Simulation summary

rev-vdW-DF2 gives the band of the antisymmetric Si-O stretch of O bonded to two Si (the highest in wavenumber of 3 such; one mode per cell) on amorphous SiO2 with 2.1 OSiMe3 and 2.1 OH per nm² (1.5 nm² cell) (remark: such values missed their lab check in r2SCAN+rVV10; one small patch, and a learned potential made the glass) a band position (harmonic approximation) of 1084 cm⁻¹.
rev-vdW-DF2 gives the band of the Si-H stretch of SiH bonded to Ge and two Si (one mode per cell) at the reacting site before the step Cl* + H* → HCl(g) (at two bonded surface atoms (Si-Cl and Ge-H)) on H-terminated Si(110) (apart from the reaction site) (A_cell = 1.3 nm²) a band position (harmonic approximation) of 2081 cm⁻¹.